DFT results

GW (G0W0 from PBE) run on MgTe (Fm-3m) finished: theoretical VBM–CBM gap = 1.20 eV [experimental value: MgTe (phase not stated): band gap = 3.49 eV]
PET-OMat-S (machine-learned potential) run on Nb4GeC3 (P-43m) finished: formation energy from the elements = 0.17 eV atom⁻¹